Computed values

orthorhombic Hf<sub>3</sub>Se [Cmcm] | PBEsol | ΔH<sub>f</sub>: -0.6 eV/atom
cubic CuHf<sub>3</sub>N<sub>4</sub> [Pm-3m] | PBEsol | ΔH<sub>f</sub>: -1.4 eV/atom
orthorhombic CsRbIBr [Imm2] | PET-MAD-S 1.6 (machine-learned potential) | ΔH<sub>f</sub>: -2.0 eV/atom
SrCa2As2P [Amm2] | r2SCAN+rVV10 | ΔH<sub>f</sub>: -1.3 eV/atom